First-principles data

Compound, Symmetry, System, Functional, Remark, Result
Pd3CuZn, Cmcm, -, PET-OMat-S (machine-learned potential), -, bulk modulus 148 GPa
InSbCl6, P312, -, HSE06+D3(BJ), -, computed widest gap near the Fermi level 3.752 eV; computed gap between filled and empty levels 3.752 eV
Nb3TaMg8O18, P3, -, MACE-MPA-0 (machine-learned potential), -, energy of mixing from Mg4Ta2O9 and Mg4Nb2O9 in the P-3c1 structure -0.252 meV/atom
Al2Co2Ti(100) surface, I4mm, 11.2 Å film, r²SCAN, -, work function 3.82 eV
La2SbTe3(100) surface, P4/nmm, 8.8 Å film, HSE06, -, computed band gap 0.63 eV
La8Ge5As, I-4, "neutral arsenic-on-germanium antisite (site 1 of 2), 28-atom cell", HSE06, -, density of states within about 0.4 eV of the Fermi level 0.594 states/eV per atom
ZnCdMgSe3, Imm2, -, HSE06, -, formation energy -1.01 eV/atom
delafossite CuScO2, R-3m, "calcium substituting for scandium, 1 in 7", r²SCAN, -, lattice constant a 3.248 Å; lattice constant c 17.08 Å; mean distance from the doped site to its 6 nearest neighbours 2.301 Å; change in volume per atom 2.331 %
ZnAg2La, R-3m, "neutral missing zinc atom, 32-atom cell, from the pure elements", PET-OMAD-S (machine-learned potential), -, formation energy 1.12 eV
wurtz-stannite MnCu2SiS4, -, "antimony substituting for sulfur (site 2 of 3), 1 in 16", LDA, -, net spin moment of the cell 19 μB; largest spin moment on one atom 4.575 μB
Cr2NbSe6, C2/m, -, OFR2, -, computed band gap 0.00 eV
CoLaSrH6(110) surface, F-43m, 10.3 Å film, PBEsol+SOC, -, work function 2.88 eV
Cu6La2Sr(10-10) surface, P6/mmm, 19.1 Å film, HSEsol, -, work function 3.28 eV
In2ZnZr3(110) surface, P4/mmm, 6.5 Å film, r²SCAN, -, surface energy 1.45 J/m2
TiSi3TaC5, P3m1, "zirconium substituting for tantalum, 1 in 4", r²SCAN+SOC, doubtful: it includes the strain energy of another functional's geometry, substitution energy 0.03 eV
GaInTe(11-20) surface, P3m1, 6.2 Å film, TM, -, computed band gap 0.00 eV
BiLa3O, R-3m, "nitrogen substituting for oxygen, 1 in 9", MS0, -, density of states within about 0.4 eV of the Fermi level 1.009 states/eV per atom
Sn4Au2Pd(010) surface, C2/m, 8.3 Å film, r²SCAN, -, work function 4.43 eV
LaCo4B4, P42/n, "(001) surface, 7.5 Å film", r²SCAN, -, surface energy 2.43 J/m2
MoSi5C6, P3m1, "gallium substituting for silicon (site 4 of 5), 1 in 20", r²SCAN, -, density of states within about 0.4 eV of the Fermi level 0.192 states/eV per atom
TiNiSi4, C2/m, -, HISS, -, density of states within about 0.4 eV of the Fermi level 0.214 states/eV per atom
Ca3TlN, Pm-3m, "neutral Ca-on-Tl antisite, 40-atom cell, from the pure elements", PBEsol, doubtful, formation energy 1.55 eV
Cs2Sr2AsBi, P4mm, -, GW (G0W0 from r²SCAN), -, computed widest gap near the Fermi level 1.663 eV; computed gap between filled and empty levels 1.663 eV
NiCo2Fe2(110) surface, I4mm, 5.2 Å film, r²SCAN, -, density of states within about 0.2 eV of the Fermi level 0.821 states/eV per atom; spin polarisation near the Fermi level -58.91 %; largest spin moment on one atom 3.233 μB
Ag5Lu, C2/m, -, SOGGA, -, volume 17.7 Å³/atom
Ba2HgAsBi(100) surface, Cmc2_1, 9.6 Å film, PBEsol, -, electron affinity 3.10 eV
ZrCo6Ge6, Immm, "Si substituting for Ge (site 3 of 3), 1 in 12", HSE06, -, density of states within about 0.4 eV of the Fermi level 0.335 states/eV per atom
KSbP2O8, R-3, "nitrogen substituting for oxygen (4-fold site), 1 in 32", DD-RSH-CAM, -, net spin moment of the cell 1 μB; largest spin moment on one atom 0.674 μB
GaFe5(100) surface, Cmmm, 5.9 Å film, HSE06, doubtful: it includes the strain energy of another functional's geometry, surface energy 2.01 J/m2
VMnCoS4, Cm, -, LDA+SOC, -, net magnetic moment 0.15 μB/atom
BiYK2S4, P2/m, "neutral yttrium-on-bismuth antisite, 32-atom cell, from the pure elements", PBEsol, -, formation energy -4.42 eV
SnGa2Au2(0001) surface, P6_3/mmc, 6.4 Å film, PBEsol, doubtful, work function 4.32 eV